Crystal & Space group & System & Method & Remark & Result \\
\hline
orthorhombic GdMnO$_3$ & Pnma & (1 0 0) facet, 11.1 Å thick & PBEsol & not the ground state & mean nearest-neighbour distance 1.980 angstrom; film thickness (nucleus to nucleus) 10.15 angstrom; shortest nearest-neighbor distance 1.845 angstrom \\
rhombohedral Ni$_2$PtSn$_4$ & R-3m & (0001) facet, 8.9 Å thick & r2SCAN & - & mean nearest-neighbour distance 2.602 angstrom; film thickness (nucleus to nucleus) 6.938 angstrom; shortest nearest-neighbor distance 2.555 angstrom \\
orthorhombic Li$_2$O & Pnma & (0 1 0) facet, 9.3 Å thick & HSE06 & - & mean nearest-neighbour distance 1.875 angstrom; film thickness (nucleus to nucleus) 8.467 angstrom; shortest nearest-neighbor distance 1.803 angstrom \\
PtCu3 & P63/mmc & (0001) surface, 8.4 Å film & r2SCAN & - & mean nearest-neighbour distance 2.570 angstrom; film thickness (nucleus to nucleus) 6.339 angstrom; shortest nearest-neighbor distance 2.555 angstrom \\
Y2PdGe & Amm2 & (010) surface, 5.8 Å film & r2SCAN & - & mean nearest-neighbour distance 2.773 angstrom; film thickness (nucleus to nucleus) 4.132 angstrom; shortest nearest-neighbor distance 2.533 angstrom \\
MgLaPdAg & R3m & (11-20) surface, 7.0 Å film & r2SCAN & - & mean nearest-neighbour distance 2.790 angstrom; film thickness (nucleus to nucleus) 4.772 angstrom; shortest nearest-neighbor distance 2.635 angstrom \\
rhombohedral BiO$_3$Y & R-3 & (0001) facet, 19.7 Å thick & HSE06 & - & mean nearest-neighbour distance 2.216 angstrom; film thickness (nucleus to nucleus) 17.44 angstrom; shortest nearest-neighbor distance 2.109 angstrom \\
monoclinic C$_4$TaW$_2$Zr & P2$_1$/m & (0 1 0) facet, 7.8 Å thick & r2SCAN & - & mean nearest-neighbour distance 2.073 angstrom; film thickness (nucleus to nucleus) 6.452 angstrom; shortest nearest-neighbor distance 1.913 angstrom \\
tetragonal AlCoCuTa & P4mm & (1 1 0) facet, 8.0 Å thick & r2SCAN & - & mean nearest-neighbour distance 2.447 angstrom; film thickness (nucleus to nucleus) 6.343 angstrom; shortest nearest-neighbor distance 2.373 angstrom \\
hexagonal perovskite RbCoCl3 & P63/mmc & (11-20) surface, 6.9 Å film & HSE06 & - & mean nearest-neighbour distance 2.602 angstrom; film thickness (nucleus to nucleus) 6.509 angstrom; shortest nearest-neighbor distance 2.384 angstrom \\
C54 Ge$_2$Ti & Fddd & (0 1 0) facet, 4.3 Å thick & r2SCAN & - & mean nearest-neighbour distance 2.613 angstrom; film thickness (nucleus to nucleus) 3.442 angstrom; shortest nearest-neighbor distance 2.603 angstrom \\
tetragonal AlNi$_8$ & I4/mmm & (0 0 1) facet, 3.5 Å thick & PBEsol & - & mean nearest-neighbour distance 2.375 angstrom; film thickness (nucleus to nucleus) 1.934 angstrom; shortest nearest-neighbor distance 2.362 angstrom \\
Y4CoPd & C2/c & (001) surface, 5.1 Å film & r2SCAN & - & mean nearest-neighbour distance 2.577 angstrom; film thickness (nucleus to nucleus) 4.001 angstrom; shortest nearest-neighbor distance 2.465 angstrom \\
SrScAgTe3 & P21/m & (001) surface, 9.5 Å film & HSE06 & - & mean nearest-neighbour distance 2.918 angstrom; film thickness (nucleus to nucleus) 7.278 angstrom; shortest nearest-neighbor distance 2.786 angstrom \\
rhombohedral ordered Cd$_{0.2}$Zn$_{0.8}$S$_{0.4}$Te$_{0.6}$ & R3m & (11-20) facet, 6.2 Å thick & HSE06 & - & mean nearest-neighbour distance 2.442 angstrom; film thickness (nucleus to nucleus) 4.755 angstrom; shortest nearest-neighbor distance 2.261 angstrom \\
monoclinic CoMnO$_4$ & C2/m & atomically thin sheet, 3-layer stack & r²SCAN+D3(BJ) & - & mean nearest-neighbour distance 1.872 angstrom; z$_{max}$ − z$_{min}$ of the atomic positions 10.86 angstrom; mean layer spacing 4.481 angstrom \\
Nb5Co & Cmmm & (100) surface, 9.1 Å film & r2SCAN & - & mean nearest-neighbour distance 2.681 angstrom; film thickness (nucleus to nucleus) 6.968 angstrom; shortest nearest-neighbor distance 2.558 angstrom \\
tetragonal Ga$_2$Y$_3$Zn & P4/mmm & (1 1 0) facet, 7.4 Å thick & r2SCAN & - & mean nearest-neighbour distance 3.056 angstrom; film thickness (nucleus to nucleus) 5.056 angstrom; shortest nearest-neighbor distance 2.995 angstrom \\
Hf$_2$Si$_2$Ta & - & (100) slab, slab thickness of about 14 Å, indexed in the ordered cell, Hf atoms nearest the surface replaced with Zr & PBEsol & - & mean nearest-neighbour distance 2.565 angstrom; z$_{max}$ − z$_{min}$ of the atomic positions 12.34 angstrom; nearest-neighbour distance from a substitution site to the rest of the slab 2.679 angstrom \\
Cu8GaAl2 & P-1 & (100) surface, 7.1 Å film & r2SCAN & - & mean nearest-neighbour distance 2.454 angstrom; film thickness (nucleus to nucleus) 6.339 angstrom; shortest nearest-neighbor distance 2.374 angstrom \\
monoclinic BaTe$_4$U & C2/m & (1 1 0) facet, 11.1 Å thick & PBEsol & - & mean nearest-neighbour distance 3.010 angstrom; film thickness (nucleus to nucleus) 10.00 angstrom; shortest nearest-neighbor distance 2.858 angstrom \\
monoclinic HfS$_5$Se$_3$Sn$_3$ & Pm & atomically thin sheet, number of layers: 1 & HSE06+D3 & - & mean nearest-neighbour distance 2.572 angstrom; z$_{max}$ − z$_{min}$ of the atomic positions 3.243 angstrom; cell parameter a 3.698 angstrom; lattice constant b 12.85 angstrom \\
tetragonal SbY$_2$ & P4/nmm & (1 0 0) facet, 8.8 Å thick & r2SCAN & - & mean nearest-neighbour distance 3.129 angstrom; film thickness (nucleus to nucleus) 7.318 angstrom; shortest nearest-neighbor distance 3.082 angstrom \\
tetragonal Au$_2$GaSrZn & I-4m2 & (1 0 0) facet, 10.7 Å thick & r2SCAN & - & mean nearest-neighbour distance 2.734 angstrom; film thickness (nucleus to nucleus) 8.747 angstrom; shortest nearest-neighbor distance 2.576 angstrom \\